We ran TASK on r2SCAN geometries on InGaZnO4 (R3m) with Mn on 11.1% of the Ga sites (1.4×10²¹ cm⁻³) (crystal with Ga and Zn in separate layers, periodic array of neutral dopants, at the undoped r2SCAN lattice, no spin-orbit coupling) (remark: not checked against measurements) and found that its average minority-spin Mn d-level energy in the conduction band above the valence-band edge is 4.85 eV, its bottom of the Mn d level in the conduction band in the minority-spin channel, referenced to the valence band maximum is 4.53 eV, its top of the spin-minority Mn d states lying in the conduction band relative to the valence band maximum is 5.59 eV, its occupied fraction of the Mn d-derived minority-spin level inside the conduction band is 0.0 % and its fraction of the minority-spin Mn d conduction-band state localized on Mn is 76 %.